First-principles data

Ti$_{3}$SeS$_{2}$ (Cm, No. 8); LDA (remark: doubtful); average DOS within approximately ±0.2 eV of the Fermi level: 0.203 states/eV per atom
Pb2ZrTiO6 (P4/mmm), started as P4/mmm; PBE; C$_{13}$: 100.3 GPa; C$_{33}$: 282.8 GPa; C$_{44}$: 76.79 GPa; isotropic Poisson ratio (VRH): 0.282; longitudinal wave speed c$_{L}$ in a polycrystal: 5.881 km/s; speed of sound (shear waves, polycrystal): 3.241 km/s
orthorhombic nickel monosilicide (Pnma, No. 62), -3% biaxial strain in the (010) plane; MACE-MPA-0 (machine-learned potential); strain-induced change in total energy: 7.776 meV per atom; average in-plane stress (tensile positive): -3.213 GPa
Co$_{4}$Ni$_{3}$Cu (Pmmm, No. 47), at 6 GPa; EAM (force field); cell volume per atom: 10.8 A^3/atom